First-principles data

Calculations on ZrMgK2SeS3 (Pm, no. 6) with SCAN (remark: doubtful: it includes the strain energy of another functional's geometry) yield a formation energy referenced to the P2/m phases of K2MgZrS4 and K2MgZrSe4 of 2.017 meV/atom.

With LDA, we obtain for ZrMgK2Se3S (Pm, no. 6) (remark: doubtful: it includes the strain energy of another functional's geometry) a formation energy referenced to the P2/m phases of K2MgZrS4 and K2MgZrSe4 of 0.823 meV/atom.